The Ca–Cl complex (Ca_Al–Cl_O) in corundum (alumina) (charge +1, spin 1/2, about C1 symmetry, nucleus: O with 3 Al at 1.85 to 1.94 Å, 1 Ca at 2.09 Å and 1 O at 2.09 Å, 2.09 Å from the atom with the most spin) was studied in HSE, where its isotropic ¹⁷O hyperfine coupling a equals -81.5 MHz, its axial ¹⁷O hyperfine coupling b (A∥ = a + 2b) equals -67.5 MHz, its quadrupole coupling eQVzz/h of ¹⁷O equals -6.02 MHz, its field-gradient asymmetry η equals 0.26, its net spin on the atom (in its Voronoi cell) equals 0.400 electrons and its net s spin on the atom (in its PAW sphere) equals 0.012 electrons.